Calculated properties

Crystal & Symmetry & Method & Computed minimum direct gap minus fundamental gap from GLLB-SC [eV] \\
\hline
monoclinic WTeO₅ & P2₁, No. 4 & GLLB-SC & 0.02 \\